At the r2SCAN level, Y2Ir5GaB2 (yttrium iridium gallium boride) (space group P4/mbm, No. 127) shows a states at the Fermi level of 0.21 per eV per atom.
According to r2SCAN, Ta4Nb2Ge3C3 (space group C2/c) has a states at the Fermi level of 0.31 per eV per atom.